formula; space group; case; theory; lowest zone-center optical phonon frequency (negative if imaginary) [1/cm]
orthorhombic Au1 Si1 Ti1 Zn1; Pmmm, orthorhombic; -; SG4; 87.19
monoclinic Cu1 Ga1 Hg2 S1 Te3; Cm, monoclinic; +3.6% equibiaxial strain in (001); PBEsol; 34.14
ZrSeS; P2/m; -; LDA; 77.10
orthorhombic As5 Ga6 In1 Sb2; Imm2, orthorhombic; +1% equibiaxial strain in (001); r2SCAN; 36.08